Simulation summary

With r2SCAN meta-GGA, we obtain for TiSi2 (Fddd) (C54, lattice parameters b < a < c, pure shear stress on (011) in the [01-1] direction) an elastic strain energy per atom at a shear strain of 1.4% of 1.2 meV/atom, an elastic strain energy per atom at a shear strain of 3.5% of 7.6 meV/atom, an elastic strain energy per atom at a shear strain of 7% of 29.3 meV/atom, an elastic strain energy per atom at a shear strain of 10.5% of 64.4 meV/atom, an elastic strain energy per atom at a shear strain of 14% of 112.1 meV/atom and an elastic strain energy per atom at a shear strain of 17.5% of 170.1 meV/atom.